At the HSE06 level, BiLa2O5 [C2] shows an electronic permittivity of 4.37, a refractive index of 2.09, a birefringence of 0.077, a reflectance below the gap of 0.124 and an electronic polarisability of 17.1 Å³ per formula unit.

At the r2SCAN level, B4C [Cm] shows an isochoric specific heat at 298 K of 0.927 J/(g K).

According to HSE06 + SOC, Ba2S6ScTa [P21/c] has a undoped conductivity over relaxation time (best conducting, 900 K) of 0.0021 ×10¹⁸ per Ω m s, a undoped conductivity over relaxation time (second, 900 K) of 0.0018 ×10¹⁸ per Ω m s and a undoped conductivity over relaxation time (third, 900 K) of 0.0017 ×10¹⁸ per Ω m s.

According to r²SCAN+U, AuCoO2 [R-3m] has a highest polar longitudinal frequency of 699 cm-1.